Within PBEsol, C$_4$MoNbTa$_2$ in C2/m, No. 12 ((100) biaxial strain, ε = +1.5%) is found to have a volume of 11 Å³/atom.